Computed values

With r²SCAN ΔSCF, we obtain for Mg on Zr's site next to Y on Zr's site in monoclinic ZrO2 (P21/c) (charge -1, atom: Mg with 7 O at 2.04 to 2.30 Å, part of the defect) (remark: such values missed their lab check, which had only other elements; the frozen core may make Mg's shifts 10 to 20% too large) a Mg 2p core-level binding energy shift relative to substitutional Mg on the Zr site in charge state -2 of 0.37 eV, an initial-state Mg 2p binding-energy shift with respect to the Mg_Zr defect with charge -2 of 0.37 eV and a core-hole screening contribution to the Mg 2p binding-energy shift with respect to substitutional Mg_Zr with charge -2 of 0.00 eV. With HSE06 ΔSCF on r²SCAN geometries, we obtain for the (Cuᵢ–Mg_Al) defect complex in α-alumina (charge 0, atom: Mg with 6 O at 1.94 to 2.09 Å, 1 Cu at 2.15 Å and 1 Al at 2.48 Å, part of the defect) (remark: such values missed their lab check, which had only other elements; the frozen core may make Mg's shifts 10 to 20% too large) a Mg 2p core-level binding energy shift relative to substitutional Mg on the Al site in charge state -1 of 0.48 eV. With HSE06 ΔSCF on r²SCAN geometries, we obtain for the (V_As–Mg_Ga) defect complex in gallium arsenide (charge -2, atom: Mg with 3 As at 2.61 to 2.72 Å and 2 Ga at 2.89 to 3.30 Å, part of the defect) (remark: such values missed their lab check, which had only other elements; one k-point can split like atoms by about 0.3 eV; the frozen core may make Mg's shifts 10 to 20% too large) a Mg 2p core-level binding energy shift relative to substitutional Mg on the Ga site in charge state -1 of 0.57 eV. Calculations on the (Hᵢ–Ti_Mg) defect complex in magnesium oxide (charge +1, atom: Mg with 1 H at 1.92 Å and 6 O at 2.05 to 2.26 Å, 1.9 Å from the defect) with PBEsol ΔSCF on r²SCAN geometries (remark: such values missed their lab check, which had only other elements; the frozen core may make Mg's shifts 10 to 20% too large) yield a Mg 2p core-level shift relative to the perfect crystal of 0.66 eV. Calculations on Mg on B's site next to Mg on B's site in h-BN (P63/mmc) (at the measured lattice, charge -2, atom: Mg with 3 N at 1.88 to 2.00 Å, part of the defect) with PBEsol ΔSCF on r²SCAN geometries (remark: such values missed their lab check, which had only other elements; the frozen core may make Mg's shifts 10 to 20% too large) yield a Mg 2p core-level binding energy shift relative to substitutional Mg on the B site in charge state -1 of 0.21 eV. With PBEsol ΔSCF on r²SCAN geometries, we obtain for the (Mg_Al–Hf_Al) defect complex in rhombohedral lanthanum aluminate (R3̄c) (charge 0, atom: Mg with 6 O at 1.95 to 2.01 Å, part of the defect) (remark: such values missed their lab check, which had only other elements; the frozen core may make Mg's shifts 10 to 20% too large) a Mg 2p core-level binding energy shift relative to substitutional Mg on the Al site in charge state -1 of 0.03 eV. With HSE06 ΔSCF on r²SCAN geometries, we obtain for Mg on Si's site next to Mg on Si's site in β-Si3N4 (P63/m) (charge -2, atom: Mg with 4 N at 1.92 to 2.04 Å, part of the defect) (remark: such values missed their lab check, which had only other elements; the frozen core may make Mg's shifts 10 to 20% too large) a Mg 2p core-level binding energy shift relative to substitutional Mg on the Si site in charge state -2 of 0.57 eV. With PBEsol ΔSCF on r²SCAN geometries, we obtain for the (Ti_In–Mg_In) defect complex in bixbyite indium oxide (charge 0, on the In site with 6 O at 2.18 Å and the In site with 6 O at 2.13 to 2.23 Å, atom: Mg with 6 O at 2.10 to 2.35 Å, part of the defect) (remark: such values missed their lab check, which had only other elements; the frozen core may make Mg's shifts 10 to 20% too large) a Mg 2p core-level binding energy shift relative to substitutional Mg on the In site in charge state -1 of 0.49 eV. With HSE06 ΔSCF on r²SCAN geometries, we obtain for Mg on Ti's site next to Y on Ti's site in anatase TiO2 (I41/amd) (charge -1, atom: Mg with 6 O at 1.91 to 2.10 Å, part of the defect) (remark: such values missed their lab check, which had only other elements; the frozen core may make Mg's shifts 10 to 20% too large) a Mg 2p core-level binding energy shift relative to substitutional Mg on the Ti site in charge state -2 of 0.20 eV.